Simulation summary

r2SCAN+rVV10 run on single Al adatom at a square-microfacet (A-type) step on the Ag(111) surface (remark: this method missed its lab check on barriers; the adatom is metastable, as it's lower once it enters or rearranges the surface) finished: activation energy for adatom hopping on the upper terrace = 0.059 eV, migration barrier along the step bottom, by hopping = 0.410 eV, E_a for step descent by hopping (initial state at the upper step edge) = 0.386 eV, ESB for a descending hop (descent transition state relative to terrace transition state) = 0.334 eV, step-descent barrier by exchange, from the upper step edge = 0.012 eV, Ehrlich–Schwoebel barrier for exchange (step-descent saddle energy minus terrace saddle energy) = -0.041 eV
PBEsol run on individual Mg adatom at the Rh(111) B-step with triangular microfacets (remark: the same calculation in r2SCAN+rVV10 missed its lab check on barriers) finished: activation energy for adatom hopping on the upper terrace = 0.084 eV, migration barrier along the step bottom, by hopping = 0.270 eV, E_a for step descent by hopping (initial state at the upper step edge) = 0.610 eV, ESB for a descending hop (descent transition state relative to terrace transition state) = 0.591 eV, step-descent barrier by exchange, from the upper step edge = 0.810 eV, Ehrlich–Schwoebel barrier for exchange (step-descent saddle energy minus terrace saddle energy) = 0.791 eV
RPBE run on single Cu adatom at a square-microfacet (A-type) step on the Au(111) surface (remark: the same calculation in r2SCAN+rVV10 missed its lab check on barriers) finished: activation energy for adatom hopping on the upper terrace = 0.108 eV, migration barrier along the step bottom, by hopping = 0.508 eV, E_a for step descent by hopping (initial state at the upper step edge) = 0.318 eV, ESB for a descending hop (descent transition state relative to terrace transition state) = 0.133 eV, step-descent barrier by exchange, from the upper step edge = 0.130 eV, Ehrlich–Schwoebel barrier for exchange (step-descent saddle energy minus terrace saddle energy) = -0.054 eV
PBEsol run on a single Ru adatom at a B step (with a triangular microfacet), with Ni in every third site of its edge, of Ru(0001) (remark: the same calculation in r2SCAN+rVV10 missed its lab check on barriers; a lower route may have been missed; functionals disagree on its spin; the added element's arrangement is assumed) finished: activation energy for adatom hopping on the upper terrace = 0.718 eV, migration barrier along the step bottom, by hopping = 0.745 eV